Simulation summary

Compound  Symmetry  Functional  Calculated band gap [eV]
Na6Cl5Br  No. 65  PBE0@PBE  6.81